Computed values

According to WC, Ba3Sc2Bi4 in C2/m has a hole mass (harmonic mean over directions) of 0.539 m_e. According to DFT (PBEsol), Pd6NiAg in P4/mmm (+1% uniaxial strain along [001]) (remark: doubtful) has a net moment of 0.16 μB/atom. At the r2SCAN meta-GGA level, tetragonal Fe4 Re1 V5 in No. 123 (remark: doubtful) shows an energy of formation of -0.12 eV/atom. According to DFT-LDA, orthorhombic Ga1 In3 Te4 in No. 47 (uniaxially strained by -0.8% along [010]) has a computed band gap of 0.00 eV. At the HSE06 hybrid DFT level, rhombohedral barium bismuthate (uniaxially strained by -3% along [0001]) shows a mean transverse strain of 0.806 %. At the r2SCAN meta-GGA level, orthorhombic Al1 As1 Hf3 in No. 63 shows a bulk modulus of 118 GPa. At the MS1 level, monoclinic C6 Cr1 Nb1 Ta4 in No. 10 (remark: doubtful: it includes the strain energy of another functional's geometry) shows an energy of formation of -0.40 eV/atom. According to DFT-LDA, triclinic C10H4O2Se4 in No. 2 (constrained to the C10H4O2S4 lattice) has a computed smallest direct gap of 0.413 eV. At the r2SCAN meta-GGA level, tetragonal Mo1 O6 W1 in No. 99 shows an energy of formation of -2.19 eV/atom. At the r2SCAN meta-GGA level, CaIrO3-type ferric oxide (biaxial ε∥ = +2.4%, (010) plane) shows a longest distance from O to its first shell of neighbours of 2.076 Å and a strain normal to the (010) plane of -1.653 %. At the GFN1-xTB (tight binding) level, monoclinic As1 B4 N2 P1 in No. 8 (remark: doubtful: it relaxed to a cell whose proportions differ from the given one's by over 8%) shows a density of states within about 0.2 eV of the Fermi level of 0.111 states/eV per atom. At the DFT (PBEsol) level, cubic In1 Ru4 Ti1 in No. 216 (remark: without LO-TO splitting) shows a top optical phonon of 340 cm-1. According to HSE06+D3, triclinic C9H7P3 in No. 2 (biaxial ε∥ = +2%, (001) plane) has a volume of 14.4 Å³/atom. At the DFT (PBEsol) level, hexagonal Al1 Hf1 Ni1 in No. 189 shows a volume of 15.2 Å³/atom. At the r2SCAN meta-GGA level, Ru4Co3 in I4/mmm shows a density of 10.95 g/cm³, a mean distance to the nearest neighbour of 2.532 Å, a lattice constant a of 2.708 Å, a lattice constant c of 24.04 Å and a mean distance from the Co site to its 12 nearest neighbours of 2.584 Å. At the DFT (PBEsol) level, La4PdO8 in Cmmm shows a volume of 13.9 Å³/atom.